Calculated properties

BaSiGe [No. 13] / GGA-PBEsol / volume 26.0 Å^3/atom
Mg2Zr2Zn [I4/mmm] / SG4 / volume 20.2 Å^3/atom
Tl<sub>2</sub>Cu<sub>2</sub>GeTe<sub>4</sub> [No. 42] / HSE / calculated direct gap E<sub>g</sub>,dir 0.778 eV
InGaSe3 [P21/m], sheet, 4 layers / r²SCAN+D3(BJ) / calculated energy gap 1.59 eV
In2HfSiO7 [Cm] / GGA-PBEsol / B<sub>0</sub> 123 GPa
BaPo [No. 225], (110)-oriented surface, film 7.5 angstroms in thickness / r²SCAN / E<sub>vac</sub> − E<sub>CBM</sub> 2.57 eV
NbVNi<sub>6</sub> [No. 187] / r²SCAN / polycrystalline transverse sound velocity 3.357 km/s / Debye temperature (elastic) 495.6 K
Mn<sub>2</sub>SCl<sub>2</sub> [No. 12] / optB88-vdW / calculated maximum gap around the Fermi energy 1.452 eV / calculated HOMO-LUMO gap 1.452 eV
BaMg<sub>2</sub>Ag<sub>4</sub> [No. 139], tin substituting for magnesium (Sn<sub>Mg</sub>), 1/8 substitution / HSE / average DOS within approximately ±0.4 eV of the Fermi level 0.341 states/eV per atom
rhombohedral GeTe, chromium substituting for germanium (Cr<sub>Ge</sub>), doped with 6.25% chromium / AM05 / total spin moment m<sub>s</sub> of the cell 4 μ_B / maximum local spin moment 3.821 μ_B
CdNiC<sub>2</sub>O<sub>6</sub> [No. 148], platinum substituting for nickel (Pt<sub>Ni</sub>), 1/7 substitution / LDA+U / total spin moment m<sub>s</sub> of the cell 12 μ_B / maximum local spin moment 1.742 μ_B
WSTe, two-dimensional crystal / r²SCAN / E<sub>vac</sub> − E<sub>CBM</sub> 3.82 eV
ScPt<sub>2</sub>Zn<sub>3</sub> [No. 191], neutral zinc antisite on the platinum site (Zn<sub>Pt</sub>), periodic cell with 36 atoms / MS-PBEl / average DOS within approximately ±0.4 eV of the Fermi level 0.469 states/eV per atom
AgSnBi [No. 107], (100)-oriented surface, film 8.4 angstroms in thickness / DFT-LDA (remark: doubtful) / average DOS within approximately ±0.2 eV of the Fermi level 0.446 states/eV per atom
SrBaSe2O6 [R-3] / GAM / calculated maximum gap around the Fermi energy 4.453 eV / calculated HOMO-LUMO gap 4.453 eV
ordered Ba<sub>0.75</sub>Sr<sub>0.25</sub>Mg<sub>2</sub> [No. 156] / GGA-PBEsol / average DOS within approximately ±0.4 eV of the Fermi level 0.821 states/eV per atom
Ag<sub>5</sub>Al [No. 189], (10-10)-oriented surface, film 4.3 angstroms in thickness / r²SCAN / average DOS within approximately ±0.2 eV of the Fermi level 0.319 states/eV per atom
rocksalt ScN, neutral nitrogen self-interstitial (N<sub>i</sub>), Sc-rich environment, 32 atoms per supercell / GGA-PBEsol / formation energy E<sub>f</sub> 8.04 eV
Ba<sub>2</sub>SrPd<sub>4</sub>Sn<sub>3</sub> [No. 115] / vdW-DF2 / average DOS within approximately ±0.4 eV of the Fermi level 0.618 states/eV per atom
InGa<sub>3</sub>P<sub>3</sub>Sb [No. 6], neutral indium antisite on the phosphorus site (In<sub>P</sub>) (next to 4 Ga), periodic cell with 32 atoms / GGA-PBEsol / calculated HOMO-LUMO gap 0.000 eV
ZrGaSe [No. 129], (100)-oriented surface, film 9.1 angstroms in thickness / DFT-LDA (remark: doubtful: it includes the strain energy of another functional's geometry) / surface energy per unit area 1.63 J m-2
CaCuO<sub>2</sub> [No. 63] / HSE / calculated energy gap 0.00 eV; vs lab value: CaCuO2 (P4/mmm): band gap = 1.5 eV
Pd<sub>2</sub>In<sub>3</sub> [No. 164], yttrium substituting for palladium (Y<sub>Pd</sub>), doped with 16.7% yttrium / r²SCAN / unit-cell parameter a 4.699 angstrom / lattice parameter c 5.672 angstrom / average nearest-neighbor distance at the 11-coordinate dopant site 3.059 angstrom / relative change in mean atomic volume 8.709 %
Cd<sub>2</sub>GeSe<sub>4</sub> [No. 121], (101)-oriented surface, film 21.0 angstroms in thickness / HSE / mean nearest-neighbour (NN) spacing 2.436 angstrom / slab thickness between the outermost nuclei 20.00 angstrom / separation of the closest pair of atoms 2.309 angstrom
Cr<sub>7</sub>Co [No. 123], dopant pair: middle / r²SCAN (remark: doubtful) / minimum distance between the two cobalt atoms 4.142 angstrom
RbKBa<sub>4</sub>Bi<sub>2</sub>O<sub>10</sub> [No. 12] / TASK (remark: doubtful) / hole effective mass (harmonic mean over directions) 2.026 m_e
Hf2ZrNi4Si4 [Immm] / PBEsol+DMFT / largest local d moment surviving at long times in the paramagnet 0.047 μ_B / max. instantaneous d moment 1.002 μ_B / quasiparticle mass enhancement 1.153
TaAsO<sub>5</sub>, (100)-oriented film, approximately 10 Å thick, indexed in the unit cell of the ordered structure / GGA-PBEsol / calculated energy gap 2.29 eV
SrAu2Ge2 [P4/nmm], (110) surface, 8.9 Å film / GGA-PBEsol / surface energy per unit area 0.87 J m-2
BaSrW<sub>2</sub>O<sub>8</sub> [No. 119] / SevenNet-l3i5 (machine-learned potential) / B<sub>0</sub> 51 GPa
Ir<sub>3</sub>Zn<sub>7</sub> [No. 12] / MACE-MPA-0 (machine-learned potential) (remark: without LO-TO splitting) / highest-frequency Γ mode without LO–TO splitting 214 cm^-1
UNi<sub>2</sub>P<sub>2</sub> [No. 139], zinc substituting for nickel (Zn<sub>Ni</sub>), 1/10 substitution / GGA-PBEsol / unit-cell parameter a 3.671 angstrom / lattice parameter c 10.20 angstrom / average nearest-neighbor distance at the 4-coordinate dopant site 2.363 angstrom / relative change in mean atomic volume 1.417 %